DFT results

[PBEsol] orthorhombic Co₂PtNi [Pmma, #51], under an applied pressure of 2 GPa: longest center-to-vertex distance in the Ni coordination polyhedron = 2.679 Å, volume strain ε_V = -0.799 %
[r2SCAN] orthorhombic MnAg₆Pt₂ [Immm, #71], FM state: magnetization M = 0.51 μ_B/atom
[PBEsol] orthorhombic LiTaO₃ [Pnma, #62]: formation energy = -2.69 eV/atom [experiment: LiTaO3 (hexagonal, R3c): formation enthalpy -1419.2 kJ/mol (298 K)]
[TM] orthorhombic Fe₁₁Si [Cmmm, #65] (remark: doubtful: the result may owe much to the strain of another method's geometry): D(E) averaged from about 0.4 eV below to about 0.4 eV above E_F = 0.815 states/eV per atom, spin polarisation of the electronic states near the Fermi level = -1.70 %, max. atomic spin moment m_s = 2.436 μ_B
[PBEsol] rhombohedral Ca₂Ni₃Ga [R3̄m, #166]: formation energy = -0.31 eV/atom
[r2SCAN] tetragonal AgIn₃As₂S₂ [P4̄m2, #115]: B_0 = 58 GPa
[rMS-RPBEl] TeO2 [C2/c]: hole effective mass (harmonic mean over directions) = 1.005 mₑ
[PBEsol+DMFT] trigonal Cr₂PdS₆ [P3̄1m, #162], under an applied pressure of 2 GPa: largest long-lived d-shell local moment in the paramagnetic state = 2.422 μ_B, max. instantaneous d moment = 2.855 μ_B
[mBEEF] tetragonal Cs₂SrF₄ [I4/mmm, #139]: average electron effective mass = 0.53 mₑ
[HSE06] tetragonal Mg₅Y [P4/mmm, #123] (remark: doubtful: it includes the strain energy of another functional's geometry): formation energy = -0.05 eV/atom
[PET-OMat-S (machine-learned potential)] Cs2UI6 [P-3m1]: formation energy = -1.35 eV/atom
[PET-OMAD-S (machine-learned potential)] Sr4SSe3 [Cmmm]: B_0 = 48 GPa
[r2SCAN] IrPb2 [Fm-3m]: volume per atom = 24.4 Å³/atom
[PBEsol] tetragonal Y₂Hf₃TiRh₆ [I4mm, #107]: volume per atom = 17.5 Å³/atom
[rSCAN] tetragonal ZrCoGa₅ [P4/mmm, #123]: D(E) averaged from about 0.2 eV below to about 0.2 eV above E_F = 0.338 states/eV per atom
[r2SCAN] trigonal SrRuFeO₆ [P3̄1c, #163], ε_biax = -4.5% in the (0001) plane, all other strains zero: magnetization M = 0.67 μ_B/atom